First-principles data

Formula & Space group & Method & Remark & Result \\
\hline
Cd4SSeTe2 & I-42m, no. 121 & r2SCAN+D3(BJ)-ATM & - & mh* (harmonic average over directions) 0.236 m₀ \\
Ba2ZrS2Se2 & I4/mmm, no. 139 & LDA & doubtful & mh* (harmonic average over directions) 0.793 m₀ \\
Rb2NaInCl4 & P2/m, no. 10 & PBEsol & - & mh* (harmonic average over directions) 1.378 m₀; modulus of rigidity (Hill average) 8.41 GPa; isotropic Young's modulus in the Voigt–Reuss–Hill (VRH) scheme 22.09 GPa; polycrystalline Poisson's ratio ν (Hill average) 0.313; vL (polycrystal) 3.187 km s⁻¹ \\
Nb2Fe3Sn2 & R3m, no. 160 & mBEEF & - & mh* (harmonic average over directions) 0.866 m₀ \\
Be2Mg3Se5 & R3m & TASK & - & mh* (harmonic average over directions) 0.738 m₀ \\
Sc2TaNbO8 & P2, no. 3 & PBEsol & doubtful & mh* (harmonic average over directions) 2.664 m₀ \\
CsRbK2ZnAs2 & R3m, no. 160 & BLYP & - & mh* (harmonic average over directions) 1.473 m₀ \\
TiSi2C3 & P3m1, no. 156 & TASK & - & mh* (harmonic average over directions) 0.779 m₀ \\